DFT results

The reaction C4H9S* + H2O → BuSH + OH* at a full inhibitor layer of butanethiol (bound by BuSH → C4H9S* + ½ H2; 5.6 per nm²) on bare TiN(100) (1.78 nm² cell) was studied in r2SCAN+rVV10, where its Bader charge of the reacting S atom at the transition state equals -0.40 e, its Bader charge of the reacting O atom at the transition state equals -1.20 e and its Bader charge of the reacting H atom at the transition state equals 0.39 e. The reaction CH3S* + H2 → MeSH + H* at a full inhibitor layer of methanethiol (bound by MeSH → CH3S* + ½ H2; 6.1 per nm²) on clean (111) surface of copper (1.48 nm² cell) was studied in r2SCAN+rVV10, where its Bader charge of the reacting S atom at the transition state equals -0.32 e.